DFT results

BaCu2O8V2 in No. 122 by r²SCAN+U -> shear elastic modulus 39 GPa, Young's modulus E 98 GPa
Co4GdSn6 in No. 121 by r2SCAN -> net magnetic moment μ 0.80 μ_B/atom
AlN8Ta7 in No. 225 by r2SCAN -> shear elastic modulus 129 GPa, Young's modulus E 343 GPa
RhSbSr in No. 14 by r²SCAN+rVV10 -> volume per atom 25.7 A^3/atom
Ge3NaP3 in No. 26 by r2SCAN -> B_0 33 GPa
BiSbTe3 in R3m by rev-vdW-DF2 -> crystal density 7.01 g/cc, signed distance to the hull of all other phases (positive above) 1 meV/atom
V8MoCr2 in C2/m, (40-3) surface by r2SCAN -> surface formation energy 2.67 J/m2
AlAu in No. 62 by r2SCAN -> B_0 116 GPa
Co8CuZr3 in No. 160 by r2SCAN -> crystal density 8.37 g/cc, signed distance to the hull of all other phases (positive above) 42 meV/atom, E_coh 5.07 eV/atom, total DOS at the Fermi energy 0.97 per eV per atom
H4NbZr in No. 123 by r2SCAN -> volume per atom 8.5 A^3/atom
Hf3MnN in No. 63, (130) face by r2SCAN -> surface formation energy 1.87 J/m2
O4Y2 in No. 12, (201) face by PBEsol -> surface formation energy 1.00 J/m2